Compound & Symmetry & Case & Method & Result \\
\hline
RuPtO$_{4}$ & No. 65 & at 4 GPa & PBEsol+DMFT & largest lasting magnetic moment of any d shell in the paramagnetic regime 1.253 μ_B; largest unscreened (instantaneous) d-shell local moment 1.836 μ_B \\
NiRu$_{3}$Co$_{4}$ & No. 21 & - & PBEsol+DMFT & largest lasting magnetic moment of any d shell in the paramagnetic regime 0.686 μ_B; largest unscreened (instantaneous) d-shell local moment 1.619 μ_B; quasiparticle mass renormalisation 1.803 \\